DFT-HSE06 run on barium phosphide (Ia-3), (111) slab, 3 Ba termination above 3 Ba and 3 Ba, from the bulk band edges finished: conduction band minimum below the vacuum level = 1.05 eV